1. NbFe<sub>5</sub> (space group F-43m, #216), under an applied pressure of 6 GPa: PBEsol calculated E<sub>g</sub> 0.00 eV
2. Ca<sub>4</sub>TaSbN<sub>6</sub> (space group C2, #5): HSEsol+SOC calculated E<sub>g</sub> 2.53 eV